Computed values

DFT-PBEsol gives K2CdSe2O6 (R-3m) (+0.5% biaxial strain in the (0001) plane) an E(ε) − E(0) of 0.345 meV atom⁻¹ and a mean in-plane stress σ∥ (positive = tensile) of 0.673 GPa.
PBE+U predicts that Mg4V2O9 (#165) has a ΔEf of -2.77 eV per atom.
HSE06@PBE gives ZrSn2SiO8 (#12) a calculated electronic band gap of 3.92 eV.
DFT-PBE predicts that an isolated sheet of AgBP2S6 (-1.5% biaxial strain in its plane) has an electron affinity χ of 4.39 eV.
DFT-PBEsol gives NbAs (#109) a calculated density of 8.125 g/cc, a mean NN distance of 2.603 Å, an a-axis length of 3.440 Å, a lattice parameter c of 11.59 Å and a Nb-site bond length averaged over the 6 nearest neighbours of 2.607 Å. Experimentally, it has a density of 7.93 g/cm³ (tetragonal) and a = 3.452, c = 11.68 Å (NbAs type).
DFT-HSE06 predicts that CuAu-ordered GaP0.5As0.5 (#115) has a calculated lowest direct bandgap of 1.999 eV. In experiments on GaP0.5As0.5 (alloy, F-43m), the smallest direct gap is 2.04 eV (polycrystal, 1e+17 carriers per cm³, 300 K, electroreflectance).
DFT-PBEsol predicts that LiAgFeTe2 (#12) (remark: not the ground state) has a ΔEf of 0.11 eV per atom.
DFT-PBE gives an isolated sheet of SnSe2 an ionization energy of 6.21 eV.
DFT-PBEsol predicts that TiSi2O6 (C222) (on the lattice of SnSi2O6) has a calculated lowest direct bandgap of 4.081 eV.
DFT-PBEsol predicts that BaFe2ZrO6 (#146) has a magnetic moment of 0.00 μB per atom.
DFT-r2SCAN predicts that BaTa3O6 (R3m) has a cell volume per atom of 12.4 Å³ per atom.
DFT-r2SCAN predicts that AgCrMo2O8 (C2/c) has a max. atomic spin moment ms of 2.810 μ_B.